Computed values

B substituting for Si (site 2 of 5) in SnSi5Ge6 (space group P3m1) (1 in 20) was studied in PBEsol, where its lattice parameter along the a axis equals 3.963 Å, its lattice parameter c equals 19.50 Å, its ⟨d_NN⟩ (dopant site, 4-fold coordination) equals 2.165 Å and its volumetric strain based on volume per atom equals -1.658 %.
SnPbSi₄Ge₆ (space group #1) was studied in GFN1-xTB (tight binding), where its V/N equals 25.1 Å³ per atom.